First-principles data

According to vdW-DF-cx, an ultrathin sheet of monoclinic HfS4Zr (P2/m) (2 monolayers) has an ionization energy of 6.28 eV.

At the PBE+D3(BJ) level, an ultrathin sheet of tetradymite-type Bi2SeTe2 (1L) shows a cleaving energy of 0.43 J m⁻².